First-principles data

With r2SCAN, we obtain for LaPd2Ge2 (lanthanum palladium germanide) (#139) an rms vibrational amplitude of lanthanum along a single axis at T = 298 K of 0.084 angstrom, an rms vibrational amplitude of palladium along a single axis at T = 298 K of 0.113 angstrom and an rms vibrational amplitude of germanium along a single axis at T = 298 K of 0.097 angstrom.

Calculations on lanthanum oxytelluride (#139) with r2SCAN yield an rms vibrational amplitude of lanthanum along a single axis at T = 298 K of 0.078 angstrom, an rms vibrational amplitude of oxygen along a single axis at T = 298 K of 0.087 angstrom and an rms vibrational amplitude of tellurium along a single axis at T = 298 K of 0.101 angstrom.

Calculations on B11 ZrAg (#129) with r2SCAN yield an rms vibrational amplitude of zirconium along a single axis at T = 298 K of 0.075 angstrom and an rms vibrational amplitude of silver along a single axis at T = 298 K of 0.091 angstrom.

Calculations on Ca4PdO6 (calcium palladium oxide) (#167) with r2SCAN yield an rms vibrational amplitude of calcium along a single axis at T = 298 K of 0.080 angstrom, an rms vibrational amplitude of palladium along a single axis at T = 298 K of 0.056 angstrom and an rms vibrational amplitude of oxygen along a single axis at T = 298 K of 0.085 angstrom.

Calculations on intermetallic MgZrPt2Bi2 (#122) with r2SCAN yield an rms vibrational amplitude of magnesium along a single axis at T = 298 K of 0.103 angstrom, an rms vibrational amplitude of zirconium along a single axis at T = 298 K of 0.070 angstrom, an rms vibrational amplitude of platinum along a single axis at T = 298 K of 0.078 angstrom and an rms vibrational amplitude of bismuth along a single axis at T = 298 K of 0.076 angstrom.

With r2SCAN+rVV10, we obtain for ordered Cd0.5Zn0.5Te0.5Se0.5 (#9) an rms vibrational amplitude of cadmium along a single axis at T = 298 K of 0.139 angstrom, an rms vibrational amplitude of zinc along a single axis at T = 298 K of 0.129 angstrom, an rms vibrational amplitude of tellurium along a single axis at T = 298 K of 0.115 angstrom and an rms vibrational amplitude of selenium along a single axis at T = 298 K of 0.114 angstrom.

Calculations on zinc hexafluoroantimonate (#2) with r2SCAN+rVV10 yield an rms vibrational amplitude of zinc along a single axis at T = 298 K of 0.105 angstrom, an rms vibrational amplitude of antimony along a single axis at T = 298 K of 0.097 angstrom and an rms vibrational amplitude of fluorine along a single axis at T = 298 K of 0.130 angstrom.

With r2SCAN, we obtain for behierite (tantalum orthoborate) an rms vibrational amplitude of tantalum along a single axis at T = 298 K of 0.042 angstrom, an rms vibrational amplitude of boron along a single axis at T = 298 K of 0.056 angstrom and an rms vibrational amplitude of oxygen along a single axis at T = 298 K of 0.061 angstrom.